DFT results

Formula; Symmetry; Case; Method; Remark; Result
3C-silicon carbide; -; substitutional chlorine on the carbon site, q = +1, defect density 1×10²⁰ cm⁻³, without phonon-carrier scattering; r²SCAN + T-matrix and Boltzmann transport; "this method missed its lab check on dopants that give free carriers; may not be converged in the phonon mesh"; κ_L (300 K, defect mass perturbation only) 368 W m-1 K-1
diamond cubic silicon; -; substitutional iridium dopant, neutral charge state, 1 unpaired electron, defect concentration 1 × 10²⁰ cm⁻³; PBEsol (partly with r²SCAN force constants) + T-matrix and Boltzmann transport; "the same calculation in r2SCAN missed its lab check; leaves out scattering by the defect's spin or reorientation; rough, as its electronic state depends on the k-points"; "LTC at room temperature with a 20 nm boundary MFP 10.7 W m-1 K-1; LTC at room temperature with a 100 nm boundary MFP 18.0 W m-1 K-1; LTC at room temperature with a 1000 nm boundary MFP 24.1 W m-1 K-1"
wurtzite zinc oxide; P63mc; substitutional yttrium on the zinc site, charge state +1, free-carrier scattering neglected, defect concentration 1 × 10²⁰ cm⁻³, directionally averaged; PBEsol (partly with r²SCAN force constants) + T-matrix and Boltzmann transport; "the same calculation in r2SCAN missed its lab check on dopants that give free carriers; the defect's scattering is probably a little low"; "LTC at room temperature with a 20 nm boundary MFP 9.06 W m-1 K-1; LTC at room temperature with a 100 nm boundary MFP 16.1 W m-1 K-1; LTC at room temperature with a 1000 nm boundary MFP 23.9 W m-1 K-1"
cubic indium phosphide; F-43m; substitutional silicon on the phosphorus site, q = -1, defect density 1×10²⁰ cm⁻³, without phonon-carrier scattering; r²SCAN + T-matrix and Boltzmann transport; "this method missed its lab check on dopants that give free carriers; the change in the bonds probably reaches beyond the atoms calculated"; κ_L (300 K, defect mass perturbation only) 64.1 W m-1 K-1
wurtzite aluminum nitride; P63mc; silicon at an interstitial site, charge state +4, free-carrier scattering neglected, defect concentration 1 × 10²⁰ cm⁻³, directionally averaged; HSE06 (partly with r²SCAN force constants) + T-matrix and Boltzmann transport; "the same calculation in r2SCAN missed its lab check on dopants that give free carriers; the defect's scattering is probably a little low; rough, as an atom is too loosely held to be harmonic"; κ_lat at room temperature with defect-induced IFC changes alone (defect mass set to zero) 106 W m-1 K-1
β-gallium oxide; C2/m; substitutional carbon on the oxygen site, threefold-coordinated O site with two tetrahedral Ga neighbors, neutral charge state, C relaxed off-center, directionally averaged; HSE06 (partly with r²SCAN force constants) + T-matrix and Boltzmann transport; the same calculation in r2SCAN missed its lab check; "κ_L at room temperature with 1 × 10¹⁷ defects/cm³ 16.2 W m-1 K-1; phonon thermal conductivity at room temperature and a defect density of 1 × 10¹⁸ cm⁻³ 16.2 W m-1 K-1; κ_L at room temperature with 1 × 10¹⁹ defects/cm³ 16.0 W m-1 K-1; phonon thermal conductivity at room temperature and a defect density of 1 × 10²⁰ cm⁻³ 14.6 W m-1 K-1; 300 K lattice thermal conductivity at a defect density of 1E21 cm-3 9.90 W m-1 K-1"
α-gallium nitride; -; substitutional antimony on the gallium site, charge state 0, 1×10²⁰ defects per cm³; HSE06 (partly with r²SCAN force constants) + T-matrix and Boltzmann transport; the same calculation in r2SCAN missed its lab check; "κ_L (⊥ c, 300 K) 94.1 W m-1 K-1; phonon thermal conductivity parallel to the c-axis at room temperature 87.1 W m-1 K-1"
germanium-I; -; substitutional rhodium dopant, q = -1, defect density 1×10²⁰ cm⁻³, without phonon-carrier scattering; HSE06 (partly with r²SCAN force constants) + T-matrix and Boltzmann transport; "the same calculation in r2SCAN missed its lab check on dopants that give free carriers; rough, as its electronic state depends on the k-points; rough, as an atom is too loosely held to be harmonic; the force constants are rough"; "LTC at room temperature with a 20 nm boundary MFP 6.52 W m-1 K-1; LTC at room temperature with a 100 nm boundary MFP 11.8 W m-1 K-1; LTC at room temperature with a 1000 nm boundary MFP 16.4 W m-1 K-1"
rocksalt magnesium oxide; -; substitutional sulfur on the oxygen site, charge state 0, 1×10²⁰ defects per cm³; r²SCAN + T-matrix and Boltzmann transport; this method missed its lab check; "LTC at room temperature with a 20 nm boundary MFP 16.0 W m-1 K-1; LTC at room temperature with a 100 nm boundary MFP 25.0 W m-1 K-1; LTC at room temperature with a 1000 nm boundary MFP 34.1 W m-1 K-1"
rutile tin dioxide; P42/mnm; substitutional aluminum on the tin site, charge state -1, free-carrier scattering neglected, defect concentration 1 × 10²⁰ cm⁻³, directionally averaged; HSE06 (partly with r²SCAN force constants) + T-matrix and Boltzmann transport; "the same calculation in r2SCAN missed its lab check on dopants that give free carriers; the defect's scattering is probably a little low"; "LTC at room temperature with a 20 nm boundary MFP 10.8 W m-1 K-1; LTC at room temperature with a 100 nm boundary MFP 19.7 W m-1 K-1; LTC at room temperature with a 1000 nm boundary MFP 30.9 W m-1 K-1"
cubic boron arsenide; -; substitutional iron on the boron site, neutral charge state, 1 unpaired electron, defect concentration 1 × 10²⁰ cm⁻³; r²SCAN + T-matrix and Boltzmann transport; "this method missed its lab check; leaves out scattering by the defect's spin or reorientation; rough, as its spin state depends on the k-points"; "κ_L (300 K, defect mass perturbation only) 326 W m-1 K-1; LTC at room temperature with the defect modelled solely by changes in interatomic force constants 88.7 W m-1 K-1"
beta-silicon nitride; -; substitutional gallium on the silicon site, charge state -1, free-carrier scattering neglected, defect concentration 1 × 10²⁰ cm⁻³, directionally averaged; PBEsol (partly with r²SCAN force constants) + T-matrix and Boltzmann transport; "the same calculation in r2SCAN missed its lab check on dopants that give free carriers; the defect's scattering is probably a little low; this method makes the pure crystal's conductivity far too high"; LTC at room temperature with the defect modelled solely by changes in interatomic force constants 117 W m-1 K-1
boron nitride; F-43m; phosphorus at an interstitial site, defect charge +1, carrier-phonon scattering not included; HSE06 (partly with r²SCAN force constants) + T-matrix and Boltzmann transport; "the same calculation in r2SCAN missed its lab check on dopants that give free carriers; the defect's scattering is probably a little low; rough, as it's largely extrapolated to long waves"; 300 K lattice thermal conductivity at a defect density of 1E21 cm-3 74.9 W m-1 K-1
indium gallium zinc oxide; R3m; substitutional arsenic on the zinc site, ordered host, defect charge +3, carrier scattering of phonons omitted, direction-averaged; PBEsol (partly with r²SCAN force constants) + T-matrix and Boltzmann transport; "the same calculation in r2SCAN missed its lab check on dopants that give free carriers; the defect's scattering is probably a little low; the real, disordered material conducts heat much less well"; "κ_L at room temperature with 1 × 10¹⁷ defects/cm³ 23.2 W m-1 K-1; phonon thermal conductivity at room temperature and a defect density of 1 × 10¹⁸ cm⁻³ 23.1 W m-1 K-1; κ_L at room temperature with 1 × 10¹⁹ defects/cm³ 21.9 W m-1 K-1; phonon thermal conductivity at room temperature and a defect density of 1 × 10²⁰ cm⁻³ 16.6 W m-1 K-1; 300 K lattice thermal conductivity at a defect density of 1E21 cm-3 8.87 W m-1 K-1"
corundum (alumina); -; substitutional iron on the aluminum site, charge state +2, 3 unpaired electrons, free-carrier scattering neglected, defect concentration 1 × 10²⁰ cm⁻³; PBEsol (partly with r²SCAN force constants) + T-matrix and Boltzmann transport; "the same calculation in r2SCAN missed its lab check on dopants that give free carriers; the defect's scattering is probably a little low; leaves out scattering by the defect's spin or reorientation"; "κ_L (⊥ c, 300 K) 30.9 W m-1 K-1; phonon thermal conductivity parallel to the c-axis at room temperature 31.5 W m-1 K-1"
diamond (carbon); -; substitutional titanium dopant, charge state 0, 1×10²⁰ defects per cm³; HSE06 (partly with r²SCAN force constants) + T-matrix and Boltzmann transport; "the same calculation in r2SCAN missed its lab check; from a small supercell, whose images affect the defect strongly"; "LTC at room temperature with a 20 nm boundary MFP 60.4 W m-1 K-1; LTC at room temperature with a 100 nm boundary MFP 151 W m-1 K-1; LTC at room temperature with a 1000 nm boundary MFP 276 W m-1 K-1"